DFT-r2SCAN predicts that Eu-151 Moessbauer spectrometry of orthorhombic EuMg$_{3}$Ge$_{3}$ (Cmcm) has a Eu Mössbauer shift δ (w.r.t. EuF$_{3}$) of -11.1 mm/s, a quadrupole coupling eQV_zz at the Eu site of -1.48 mm/s, a V$_{zz}$(Eu) of -1.17 ×10²¹ V/m² and a η of the EFG at Eu of 0.66.
DFT-r2SCAN predicts that orthorhombic BaRu$_{2}$O$_{6}$ (Pbam) has a Néel temperature T$_{N}$ of 601 K, a mean-field ordering temperature of 891 K, a Weiss temperature θ$_{W}$ of -829 K, an energy span of the magnon dispersion of 210 meV, a maximum spin wave speed c$_{max}$ of 96 km/s and a minimum spin-wave velocity of 56 km/s.
r2SCAN+rVV10 gives vacancy-ordered double perovskite Cs2HfBr6 (Fm-3m) an energy offset between the first and second valence bands of 0.00 eV.
DFT-r2SCAN predicts that tetragonal Ca$_{2}$PdSi$_{2}$ (P4/mbm) has an unscreened Drude plasma frequency ħω_p of 2.69 eV, a smallest principal Drude plasma energy ħω_p of 1.75 eV, a position of the lowest plasmon resonance of 14.26 eV, an opaque-surface solar absorptance α$_{sol}$ of 51 %, a visible light transmittance of a 10 nm film of 28 % and an energy width ΔE of the hyperbolic window of 0.00 eV.
DFT-r2SCAN predicts that monoclinic Y$_{2}$CuSn$_{2}$ (C2/m) has a number of 4d electrons per yttrium atom in filled states of 2.1, a centroid of the occupied Y 4d PDOS (E$_{F}$ = 0) of -2.04 eV, a number of 3d electrons per copper atom in filled states of 9.7, a centroid of the occupied Cu 3d PDOS (E$_{F}$ = 0) of -3.37 eV, a number of 5s electrons per tin atom in filled states of 1.4 and a centroid of the occupied Sn 5s PDOS (E$_{F}$ = 0) of -7.84 eV.
DFT-HSE06 gives tetragonal Tl2ZnGeS4 (I-42m) a computed energy gap of 1.24 eV.
r2SCAN+U gives trigonal Cr$_{2}$TaO$_{6}$ (P$\bar{3}$1m) a reflectance at a wavelength of 450 nm of 20 %, a reflectance at a wavelength of 550 nm of 19 %, a reflectance at a wavelength of 633 nm of 18 % and a reflectance at a wavelength of 650 nm of 18 %.
DFT-r2SCAN predicts that tetragonal ZrIr$_{2}$Pt (P4/mmm) has a computed E$_{g}$^SOC of 0.00 eV.
DFT-r2SCAN gives monoclinic Na$_{2}$DyTmS$_{4}$ (P2/m) an effective mass of electrons along the crystallographic b axis of 0.50 m0, a conduction-band effective mass at 4° from the a axis of 0.51 m0 and an electron mass 4° off the ab-plane normal of 0.76 m0.
r2SCAN+U+rVV10 shifted to the HSE06 gap predicts that monoclinic KLiMoCl$_{6}$ (Cc) has a computed onset–gap separation (E$_{onset}$ − E$_{gap}$) of 0.09 eV, a direct absorption edge (α = 10 μm⁻¹) of 3.09 eV, a direct contribution to the absorption coefficient at 589 nm of 0.00 per μm and an ideal solar cell efficiency for a 0.5 μm thick absorber with direct absorption only of 18.8 %.
r2SCAN+U gives monoclinic Rb$_{2}$Pu$_{3}$VO$_{12}$ (C2/m) an absolute value of the nuclear quadrupole coupling constant of vanadium of 18.6 MHz and a V NQR frequency ν$_{NQR}$ (highest line) of 3.98 MHz.
DFT-r2SCAN predicts that orthorhombic Sc$_{2}$MgRh (Immm) has a number of 3d electrons per scandium atom in filled states of 2.0, a centroid of the occupied Sc 3d PDOS (E$_{F}$ = 0) of -1.59 eV, a number of 4d electrons per rhodium atom in filled states of 8.5 and a centroid of the occupied Rh 4d PDOS (E$_{F}$ = 0) of -2.70 eV.
r2SCAN+rVV10 predicts that monoclinic Na$_{2}$ZnHf$_{2}$Se$_{6}$ (C2/m) has an E$_{f}$ of -1.34 eV/atom.
DFT-r2SCAN gives trigonal Ti$_{8}$Ge$_{2}$C$_{3}$N$_{3}$ (P$\bar{3}$m1) a product of resistivity and electron mean free path along the least favourable axis of 44.5 ×10⁻¹⁶ Ω m².
r2SCAN+rVV10 gives trigonal Y$_{2}$C (diyttrium carbide) (P$\bar{3}$m1) a mean imaginary part of the interband dielectric function from 800 to 2500 nm of 14.
r2SCAN + SOC gives trigonal K$_{3}$H$_{2}$Br (P$\bar{3}$m1) a spin-splitting energy ΔE (VB) of 0.00 meV, an α (VB spin splitting) of 0.00 eV Å, a CB spin splitting of 0.00 meV and a CB spin-splitting coefficient α of 0.00 eV Å.
DFT-r2SCAN gives Dy6IrO12 (R-3) a CBM effective mass of 23.00 m0.
DFT-r2SCAN predicts that rhombohedral SrW$_{6}$S$_{8}$ (R$\bar{3}$) has a real part of the relative permittivity at 633 nm of 15 and an Im(ε) at 633 nm of 1.9.
DFT-r2SCAN gives LaYCo2Ge2C (Cm) an elastic constant C$_{46}$ of 8.7 GPa.
DFT-r2SCAN gives monoclinic LaCuAg (C2/m) a Drude plasma energy ħΩ_p of 3.75 eV, a root mean square (RMS) electron velocity on the Fermi surface of 4.32 ×10⁵ m/s, a resistivity–mean free path product (ρλ) of 16.2 ×10⁻¹⁶ Ω m², a minimum plasma energy ħω_p of 2.92 eV, a maximum Drude plasma frequency of 4.53 eV and a resistivity scaling figure of merit ρλ for the best axis of 11.5 ×10⁻¹⁶ Ω m².
DFT-r2SCAN predicts that tetragonal LiCoGe (P4/nmm) has a product of resistivity and electron mean free path along the least favourable axis of 45.6 ×10⁻¹⁶ Ω m².
r2SCAN+U predicts that MnSO4·H2O (C2/c) has a number of 2p electrons per oxygen atom in filled states of 5.0 and an occupied O 2p band centre relative to the VBM of -4.49 eV.
DFT-r2SCAN predicts that AcBeThN3 (P21/m) has a V$_{zz}$(Th) of -55.5 ×10²¹ V/m², a η of the EFG at Th of 0.81, an absolute value of the nuclear quadrupole coupling constant of thorium of 4171 MHz and a Th NQR frequency ν$_{NQR}$ (highest line) of 1138 MHz.
DFT-r2SCAN gives orthorhombic CuZrTiO$_{5}$ (P2$_{1}$2$_{1}$2$_{1}$) an elastic constant C$_{11}$ of 294 GPa, an elastic constant C$_{12}$ of 141 GPa, an elastic constant C$_{13}$ of 99.0 GPa, an elastic constant C$_{22}$ of 250 GPa, an elastic constant C$_{23}$ of 98.0 GPa and an elastic constant C$_{33}$ of 215 GPa.